Calculated properties

- neutral F atom interacting with a neutral La atom in vacuum, lowest electronic state found, relative to the separate atoms: scalar-relativistic CCSD(T) (remark: not checked against measurements) E_int at R = 1.2 Å 21.26 eV, E_int at R = 1.3 Å 10.67 eV, E_int at R = 1.4 Å 3.978 eV, E_int at R = 1.5 Å -0.360 eV, E_int at R = 1.6 Å -3.183 eV